Simulation summary

Task: estimate the vdW-DF-C09 result for HfZrN2 (P-6m2) (remark: doubtful: it includes the strain energy of another functional's geometry).
Answer: enthalpy of formation -2.2 eV/atom